Simulation summary

DFT (r2SCAN) gives Mo in dilute solid solution in Ti$_{3}$Si (titanium silicide) in P6$_{3}$/mmc a dilute heat of solution of Mo of 0.27 eV, an E$_{sol}$(Mo) at the solubility limit of 0.53 eV and a misfit volume of Mo of -1.0 Å3.